YMn6Sn2Ge4 (P-6m2); DFT-PBEsol (remark: doubtful: it includes the strain energy of another functional's geometry); mixing energy relative to YMn6Sn6 and YMn6Ge6 in the P6/mmm structure: 67.63 meV atom⁻¹